Computed values

r2SCAN meta-GGA run on tetragonal (P42/nmc) Hf0.5Zr0.5O2:Ho with Ho at a cation-site fraction of 18.8% and compensating V_O at an O-site fraction of 4.69%, cell and ions relaxed to zero stress, single Hf13Zr13Ho6O61 SQS cell (remark: not checked against measurements; the tetragonal cell is distorted, and is tetragonal only on average; nearer to cubic than to tetragonal) finished: mean electronic dielectric constant = 4.72
ωB97M-V/SMD//B3LYP-D4 run on first transition state in the aqueous cleavage of the Ti-N bond of TiF3-NHTi(OH)3 (a cluster model of the oxidised surface of a nitride of Ti) by H2O2 (keeping its O-O bond), 3 further explicit waters, etchant at 1 mol/L, a path on which the metal first binds the new group; at this point: Ti-O forms finished: Ti–N(leaving group) Wiberg bond index = 0.44, IAO charge on the central Ti atom = 1.63 e, leaving-nitrogen IAO charge = -0.94 e, Ti-O Wiberg bond order (forming bond) = 0.04
HSE06 on r2SCAN geometries run on amorphous ternary oxide containing indium and gallium in a mole ratio of 1 to 5, Ga atom (bonded to 5 O; 3.46 Å from the defect) at an O vacancy holding one H (charge +1; as H on metal; the missing O was bonded to 1 In and 2 Ga; nearest metals Ga at 1.7 Å, Ga at 1.8 Å, In at 2.6 Å, Ga at 3.3 Å and In at 3.7 Å) (remark: such values missed their lab check; a learned potential made the glass) finished: gallium-71 quadrupolar coupling C_Q = -17.8 MHz
r2SCAN meta-GGA run on F at the coincidence interface of Cu(001) with TiN(001), one solute atom per 0.83 nm², matched at 13:9 surface cells, rotated by 33.7°, TiN strained by 1.5% and 1.5% (remark: not checked against measurements; an idealized interface, with no sites tried inside the TiN) finished: ΔE_seg^s, bulk Cu substitutional site → Cu fracture surface (negative if segregation is favored) = -3.20 eV
RPBE//r2SCAN+rVV10 run on InN(11-20) clean surface, reaction InCH3(g) → InCH3* (adsorption of a growth species), 1.40 nm² surface cell (remark: not checked against measurements) finished: E_ads (negative for exothermic adsorption) = -1.25 eV
RPBE//rev-vdW-DF2 run on the reaction 1/2 [ScI3]2(g) + 5/2 SiH4(g) → ScSi(s) + 3/2 SiI2(g) + 5 H2(g) (remark: this method missed its lab check, putting depositions too far uphill) finished: ΔE_elec of reaction = 3.16 eV, Δ_rG at 200 °C, p_i = 1 bar for every gas = 0.94 eV, Δ_rG at 300 °C, p_i = 1 bar for every gas = 0.53 eV, Δ_rG at 400 °C, p_i = 1 bar for every gas = 0.10 eV
LAK on r2SCAN geometries run on amorphous indium gallium zinc oxide with an atomic ratio of In:Ga:Zn = 1:4:1, O atom (bonded to 1 Ga and 2 Zn; 1.92 Å from the defect) at interstitial H (charge +1; as a hydroxyl; nearest metals Ga at 2.4 Å, Zn at 2.5 Å, In at 2.6 Å, In at 2.8 Å and Zn at 3.4 Å) (remark: such values missed their lab check; a learned potential made the glass) finished: ¹⁷O quadrupolar coupling constant C_Q = -2.63 MHz
optB88-vdW//rev-vdW-DF2 run on the reaction Rh(EtCp)(chd)* + O* → Rh(EtCp)* + cyclo[CH(O)CHCH2CH2CHCH]* on Rh(100), chd: 1,3-cyclohexadiene (remark: this method puts whole depositions too far uphill) finished: ΔE_r (each adsorbed species calculated separately) = -2.10 eV
HSE06 on r2SCAN geometries run on F-43m AlAs host with carbon incorporated at 3.12% of the aluminum lattice positions (6.8×10²⁰ cm⁻³), periodically repeated neutral dopants, lattice constants fixed at the undoped r2SCAN values, no SOC (remark: not checked against measurements) finished: total spin moment per impurity = 1 μ_B, C local moment = 0.12 μ_B, local magnetic moment on the neighbors of C = 0.18 μ_B
DD-PBE0 on HSE06 geometries run on zinc-blende GaP (space group F-43m), Si on Ga's site next to Si on Ga's site, charge +1, spin 1/2, about C2v symmetry, nucleus: Ga with 4 P at 2.36 to 2.37 Å, 6.69 Å from the atom with the most spin, mean of 2 alike finished: atomic spin population (Voronoi partitioning) = 0.001 electrons
HSE06 on r2SCAN geometries run on additional nickel atom in the amorphous Al3O3N matrix, electron chemical potential at midgap (remark: not checked against measurements; a learned potential made the glass) finished: charge state with the lowest formation energy = 1 e
r2SCAN+rVV10 run on AlN(10-10) with every surface Al capped by one OH and every surface N by one H, reaction O-H* + ZnEt2 → O-ZnEt* + C2H6 (first ligand exchange), 0.93 nm² supercell finished: E_HOMO − E_vac of the slab before the reaction step = -6.95 eV, lowest unoccupied orbital energy of the unreacted slab on the vacuum scale = -1.86 eV, transition-state shift in the cell's outward dipole with respect to the surface before the reaction step = -0.05 e Å
HSE06 hybrid DFT run on wurtzite GaN (space group P63mc), Cd on Ga's site next to S on N's site, charge +1, spin 1/2, about C1 symmetry, nucleus: S with 3 Ga at 2.22 to 2.24 Å and 1 Cd at 2.40 Å, part of the defect, 3.48 Å from the atom with the most spin (remark: the isotropic part lacks core polarization) finished: isotropic ³³S hyperfine constant = -0.89 MHz, b(³³S) [A∥ = a + 2b] = 2.77 MHz
r2SCAN+rVV10 run on As substituting for Si at the coincidence interface of B20 CoSi(001) with two sheets of graphene, one solute atom per 0.77 nm², matched at 4:15 surface cells, rotated by 15°, graphene strained by 0.8% and -3% (remark: not checked against measurements; an idealized interface, with no sites tried inside the graphene; r2SCAN probably overstates its magnetism; may not be fully relaxed; the host has moments that may be an artifact; the interface was relaxed in a higher electronic state) finished: solute segregation energy to the energetically preferred site from a substitutional site in bulk CoSi (negative if bound) = -1.59 eV
HSE06-D3(BJ) on r2SCAN+rVV10 geometries run on bilayer of GaSe-type GaInS2 (S-In-Ga-S from the bottom) on GaSe-type GaInS2 (S-Ga-In-S from the bottom) in AbbA BccB stacking, bottom-up stacking notation, uppercase anions (remark: not checked against measurements) finished: out-of-plane potential difference (top minus bottom, in vacuum) = 3.5 mV
HSE06 ΔSCF on r2SCAN+rVV10 geometries run on silanol-terminated SiO2 (α-cristobalite, (101) face) with 4.9 single ≡Si–OH sites per nm², O atom (in C3MnO3; bonded to C; one of 3 alike) of the adsorbed product of the step O-H* + Mn(MeCp)(CO)3 → O-Mn(CO)3* + MeCpH, 0.61 nm⁻² coverage (remark: not checked against measurements; the product may have lower forms) finished: core-level O 1s binding-energy shift (relative to O bonded to C in gaseous Mn(MeCp)(CO)3) = 0.34 eV
HSE06 (relaxed in HSE06) run on interstitial F in amorphous In-Ga-Zn oxide (In:Ga:Zn = 1:3:2), at a site where it rests at charge -1 as a fluoride ion, with F bonded to Ga at 2.00 Å, In at 2.24 Å, Fermi level at the conduction band minimum, against ½F2 (remark: a learned potential made the glass; not checked against measurements; one site in one model) finished: E_f (q = -1) = -3.63 eV
rev-vdW-DF2 run on SiHCl3 adsorbed on silicon-terminated CoSi2(111) after deposition of 16.1 at./nm² of silicon, surface cell area 1.12 nm² finished: d_Cl–Si of the adsorbed species = 2.05 Å, d_Si–H of the adsorbed species = 1.48 Å
r2SCAN+rVV10 run on rhombohedral antimony telluride (space group R-3m, #166), iron interstitial defect (remark: a lower state may be missing) finished: number of singly occupied orbitals in the +2 charge state = 4, number of singly occupied orbitals in the +1 charge state = 3, number of singly occupied orbitals in the 0 charge state = 2, m_loc(Fe), q = +2, PAW-sphere projection = 3.21 μ_B, m_loc(Fe), q = +1, PAW-sphere projection = 2.96 μ_B, m_loc(Fe), q = 0, PAW-sphere projection = 2.50 μ_B
ωB97M-V//ωB97X-D3(BJ) run on encounter complex in the gas-phase protolytic reaction of Ti(CH3)Cl3 with N2H4 yielding Ti(NH2NH)Cl3 and CH4, multiplicity = 1 (remark: not checked against measurements) finished: enthalpy relative to the separated reactants at 298 K = -73.0 kJ/mol
a mean-field microkinetic model on r2SCAN+rVV10//rev-vdW-DF2 (worse than guessing on published processes) run on MoCl4-then-SiH4 thermal ALD of MoSi2 on Mo/Si-terminated tetragonal MoSi2 (110), doses: 10 Pa for 2 s then 100 Pa for 10 s, with 5 s purges (remark: this model missed its lab check; a dose's limit may be the assumed depth at some temperatures; near this end, the outcome rests on a by-product's vapour pressure, which is very unsure) finished: ALD window upper limit (scan range 50–400 °C) = 400 °C
r2SCAN+rVV10 run on AlAs(110) clean surface, neutral S atom on As's site, 1.36 nm² surface cell finished: average S–host bond length in the topmost atomic layer = 2.34 Å, average S–host bond length for S in the second atomic layer = 2.44 Å, average sulfur–host bond length (sulfur in the third atomic layer) = 2.47 Å, mean S-host bond length, fourth atomic layer = 2.46 Å, mean bond length ⟨d(S–host)⟩ for S at a site in the 6th atomic layer = 2.46 Å
PBEsol on HSE06 geometries run on C (space group Fd-3m), Ga on C's site, charge +1, spin 1, about C3v symmetry, nucleus: Ga with 4 C at 1.76 to 1.82 Å, part of the defect, 1.82 Å from the atom with the most spin (remark: probably depends on the cell's size; the isotropic part lacks core polarization) finished: Fermi contact term for ⁶⁹Ga = -45.9 MHz, dipolar hyperfine coupling T(⁶⁹Ga) (A∥ = A_iso + 2T) = -26.6 MHz
DD-r2SCAN run on 4H-SiC (space group P63mc), C on Si's site next to Cl on C's site, on the hexagonal site of C and the quasi-cubic site of Si, net spin 1 μB at charge +2 and 0 μB at charge +1, in a metastable form at charge +2 finished: charge-state transition level (+1/+2) referenced to the VBM = 2.20 eV, charge-state transition level (+1/+2) under the CBM = 1.31 eV